First-principles data

Li2Mg2InGaO6 [C2, No. 5] | r²SCAN+D3(BJ) (remark: doubtful: it includes the strain energy of another functional's geometry) | formation energy referenced to the Imm2 phases of LiMgInO3 and LiMgGaO3 10.34 meV atom⁻¹